Computed values

Sc2InN3 [I4/mmm], P = 5 GPa
functional: PET-OMat-S+D3(BJ) (machine-learned potential)
cell volume per atom: 11.5 Å^3/atom

TiZn3 [P63/mmc], on the lattice of ZrZn3
functional: r2SCAN meta-GGA
density of states N(E) averaged over approximately EF ± 0.2 eV: 0.561 states/eV per atom

Mg3HfTi2N6 [C2/m]
functional: GGA-PBEsol
remark: doubtful
low-frequency dielectric constant: 403.4

Zr2TiHfO8 [Imm2]
functional: GGA-PBEsol
polycrystalline shear modulus in the Voigt-Reuss-Hill approximation: 98.19 GPa
Hill Young's modulus EH: 255.9 GPa
ν_VRH: 0.303
speed of sound (longitudinal, polycrystalline): 7.503 km/s
vt (polycrystal): 3.988 km/s

CuGaSnTe4 [I-4], on the lattice of CuAlSnTe4
functional: MACE-MPA-0 (machine-learned potential)
lowest ω_opt(Γ) (< 0 if imaginary): 52.87 cm-1

LaScOs [P4/nmm]
functional: GGA-PBEsol
bulk elastic modulus: 93 GPa

MgV2O5 [Cmcm]
functional: DFT-LDA
net magnetization: 0.25 Bohr magnetons per atom

V2MoWO10 [P-4]
functional: BEEF-vdW
remark: not the ground state; doubtful: it relaxed to a cell whose proportions differ from the given one's by over 8%
electron effective mass m*: 1.24 m_e

In3As2 [R-3m]
functional: GGA-PBEsol
E_form: -0.08 eV per atom

Al4PAs3 [R3m], at 6 GPa
functional: GW (G0W0@r²SCAN)
calculated band-gap energy: 2.00 eV

CdHg3ZnSe5 [R3m]
functional: AM05
cell volume per atom: 27.8 Å^3/atom

Hf2CrN3 [Immm]
functional: AM05
net magnetization: 0.38 Bohr magnetons per atom

NiSi [Immm]
functional: HSE06 hybrid DFT
remark: doubtful: it relaxed to a cell whose proportions differ from the given one's by over 8%
lowest ω_opt(Γ) (< 0 if imaginary): 49.81 cm-1

In5AlP4Sb2 [P3m1], -1.5% uniaxial strain along [1-100]
functional: r²SCAN+D3(BJ)-ATM+SOC
cell volume per atom: 27.2 Å^3/atom

Mo3Ni2 [C2/m]
functional: HISS
remark: without LO-TO splitting
highest optical phonon frequency at Γ: 281 cm-1

Li2Ga2S3Se [C2], +4.5% shear deformation between [001] and [010]
functional: GGA-PBEsol
lowest ω_opt(Γ) (< 0 if imaginary): 90.00 cm-1
mean clamped-ion dielectric constant: 5.307
long-wavelength refractive index n∞ averaged over polarisation directions: 2.304